First-principles data

Compound  Symmetry  Case  Method  Remark  Result  experiment
beta-MnO2  -  -  DFT (PBE)  not the ground state  energy of formation -1.66 eV per atom  formation enthalpy -520 kJ/mol (β, 298.15 K)
Cr3MnTe4  P2/m  -  DFT (PBEsol)  -  lattice constant b 4.074 Å; lattice constant c 7.068 Å; density 7.015 g/cm³; mean distance to the nearest neighbour 2.772 Å; β of the conventional cell 90.01 °  -
Sn7Se6Te  C2/m  on the lattice of Ge7Se6Te  DFT-LDA  -  density of states within about 0.4 eV of the Fermi level 0.149 states/eV per atom  -
Li4GeCO6  C2  at 4 GPa  r2SCAN meta-GGA  -  volume 9.2 Å³ per atom  -
GeSb2Te4  -  sheet, +1% uniaxial strain in its plane, at right angles to a shortest lattice vector  DFT-LDA  doubtful  electron affinity 4.42 eV  -
FeNiB2  Amm2  +1% biaxial strain in the (001) plane  PET-OMat-S (machine-learned potential)  -  energy relative to the unstrained cell 2.086 meV/atom; mean in-plane stress, positive in tension 4.117 GPa  -
LiMnBi2  P4/nmm  -  DFT (PBEsol)  not the ground state  energy of formation 0.08 eV per atom  -
Ge5Si  P3m1  -  rSCAN  -  volume 22.4 Å³ per atom  -